Computed values

crystal  space group  functional  result
TaNiRh  P63/mmc  r²SCAN  unscreened Drude plasma frequency ħω_p 2.89 eV; minimum unscreened plasma energy over polarizations 2.80 eV; energy of the lowest plasmon mode 15.57 eV; solar absorptance αs (opaque) 44 %; luminous transmittance of a 10 nm thick film 22 %; width of the hyperbolic region 0.00 eV
trigonal Ba₃PoSe₂  P-3m1, #164  r²SCAN+rVV10 shifted to the HSE06 gap  ordinary-ray index of refraction at a wavelength of 589 nm 2.52; nc(589 nm) 2.50
tetragonal AgAu₁₂Zn₃  P4/mmm, #123  r²SCAN  bandgap calculated with spin–orbit coupling (SOC) 0.00 eV
Na2CdZrS4  P2/m  r²SCAN + spin-orbit coupling  valence-band spin-splitting energy 0.00 meV; spin-splitting parameter α of the valence band 0.00 eV Å; conduction-band spin splitting 0.00 meV; spin-splitting coefficient αCB 0.00 eV Å
SrCu2GeS4  I-42m  r²SCAN  principal EFG component Vzz at the S site 12.2 ×10²¹ V/m²; S quadrupolar asymmetry parameter ηQ 0.71; magnitude of the S quadrupole coupling constant 20.5 MHz; highest nuclear quadrupole resonance frequency of sulfur 11.1 MHz
tetragonal Ca₂La₂Ru  P4/mmm, #123  r²SCAN  reflectivity at 450 nm 48 %; reflectivity at 550 nm 59 %; reflectivity at 633 nm 60 %; reflectivity at 650 nm 60 %
monoclinic C₈H₇NO₂S  P2₁/c, #14  r²SCAN+rVV10  electron effective mass 4.20 m_0
orthorhombic Zr₅Pd₉P₇  Amm2, #38  r²SCAN  maximum ρλ over the transport axes 80.3 ×10⁻¹⁶ Ω m²